Calculated properties

Compound & Symmetry & System & Method & Result \\
\hline
Pb$_{2}$Sn$_{3}$HgS$_{6}$ & Cm & - & vdW-DF2 & mean atomic volume 29.1 Å³ per atom \\
Ti2Mg & C2/m & - & DFT-PBEsol & mean atomic volume 18.3 Å³ per atom \\
TaV2N3 & P4/mmm & - & DFT (r2SCAN) & formation energy from the elements -0.67 eV atom⁻¹ \\
SrAgSi & I$\bar{4}$m2 & - & DFT (r2SCAN) & formation energy from the elements -0.36 eV atom⁻¹ \\
ZrRhPt & P6$_{3}$/mmc & - & hybrid DFT (HSE06) & mean density of states in a window of roughly ±0.2 eV centred on E$_{F}$ 0.479 states/eV per atom \\
Ba$_{2}$AgAuSb$_{2}$ & Pc & under uniaxial strain of +1% in the [100] direction & hybrid DFT (HSE06) & calculated E$_{gap}$ 0.34 eV \\
MgTiCuZn & F$\bar{4}$3m & - & N12-SX & mean density of states in a window of roughly ±0.2 eV centred on E$_{F}$ 0.399 states/eV per atom; average v$_{F}$ 5.719 10⁵ m/s \\
Ti$_{3}$GaC & Pm$\bar{3}$m & - & rSCAN & mean atomic volume 14.2 Å³ per atom \\